The reaction OH* + FC6H4NH2 → C6H5FN* + H2O on amorphous Al2O3 with 7.2 OH per nm² (1.11 nm² cell, gas at 10 Pa) was studied in transition-state theory on ωB97M-V//r2SCAN+rVV10 (remark: not checked against measurements; one patch of a glass that a learned potential made; the slab has a lower form), where its EA (Arrhenius) for volatile product desorption at 250 °C equals 0.37 eV and its log10 of the first-order rate constant for desorption of the gaseous product in s⁻¹ at 250 °C equals 12.0. Y-doped polar orthorhombic Hf0.5Zr0.5O2 (Pca2₁) with Y on 6.25% of cation sites and charge-compensating vacancies on 1.56% of O sites ((001) film with εxx = εyy = -3% in the film plane, one Hf15Zr15Y2O63 SQS supercell, homogeneous reversal via space group Pbcm, O atoms traversing the cation planes) was studied in DFT-r2SCAN (remark: not checked against measurements), where its polarization switching barrier equals 123.1 meV per formula unit, its end-point energy difference of the switching path (final minus initial) at fixed dopant arrangement equals 2.4 meV per formula unit and its spontaneous polarisation along c, taken as half the switched charge equals 66.0 μC/cm².